When antiperovskite Sc3InN (Pm-3m) (-2.4% uniaxial strain along [110]) is calculated with HSE06 hybrid DFT, the density of states within about 0.2 eV of the Fermi energy is 0.394 states/eV per atom, the E_strain is 7.327 meV atom⁻¹ and the σ (uniaxial, tension positive) is -5.684 GPa.